Calculated properties

formula	method	result
In0.1875Al0.6875Ga0.125P/Al0.125Ga0.875As0.3125P0.6875 heterostructure, strained to GaAs (001)	HSE06 + spin-orbit coupling	conduction band offset (Al0.125Ga0.875As0.3125P0.6875 relative to In0.1875Al0.6875Ga0.125P) 0.234 eV; valence band offset (In0.1875Al0.6875Ga0.125P relative to Al0.125Ga0.875As0.3125P0.6875) -0.523 eV; calculated energy gap of In0.1875Al0.6875Ga0.125P 1.99 eV; calculated energy gap of Al0.125Ga0.875As0.3125P0.6875 1.70 eV
Al0.1875Ga0.8125N/In0.125Al0.875N heterostructure, strained to GaN (0001)	HSE06 + spin-orbit coupling	conduction band offset (In0.125Al0.875N relative to Al0.1875Ga0.8125N) 0.437 eV; calculated energy gap of Al0.1875Ga0.8125N 3.57 eV; calculated energy gap of In0.125Al0.875N 4.34 eV
In0.25Ga0.75N/Al0.125Ga0.875N heterostructure, strained to Cd0.0625Zn0.9375O (0001)	HSE06 + spin-orbit coupling	conduction band offset (Al0.125Ga0.875N relative to In0.25Ga0.75N) 0.669 eV; calculated energy gap of In0.25Ga0.75N 2.28 eV; calculated energy gap of Al0.125Ga0.875N 3.13 eV
Si0.65625Ge0.3125Sn0.03125/germanium heterostructure, strained to Si (001)	HSE06 + spin-orbit coupling	conduction band offset (Ge relative to Si0.65625Ge0.3125Sn0.03125) 0.305 eV; valence band offset (Si0.65625Ge0.3125Sn0.03125 relative to Ge) -0.614 eV; calculated energy gap of Si0.65625Ge0.3125Sn0.03125 0.764 eV; calculated energy gap of Ge 0.455 eV